First-principles data

Task: estimate the DFT (r2SCAN) result for Mg3Co3Si8 in F-43m.
Answer: electrons outside the atoms per formula unit 0.17

Task: estimate the DFT (r2SCAN) result for La4RuAu3 in Pm.
Answer: interband ε2 (0.5 eV) 74, interband ε2 (0.75 eV) 52, interband ε2 (1 eV) 35, interband ε2 (1.25 eV) 28, interband ε2 (1.5 eV) 23 and interband ε2 (2 eV) 16

Task: estimate the DFT (r2SCAN) result for MgPd5Ga2 in I4/mmm, no. 139.
Answer: permittivity at 633 nm (ε1) -11 and permittivity at 633 nm (ε2) 24

Q: What does hybrid DFT (HSE06) give for Pb4Fe3O8Br in P4/mmm, no. 123?
A: The computed band gap is 2.72 eV.